DFT results

| Formula | Method | Remark | Formation energy relative to Ta(s), CH4(g), NH3(g) and H2(g) [eV] |
|---|---|---|---|
| Ta(N(CH3)2)(NH2) adsorbed on N-terminated ε-TaN(10-11) | RPBE//rev-vdW-DF2 | the same calculation in rev-vdW-DF2 missed its lab check | 1.02 |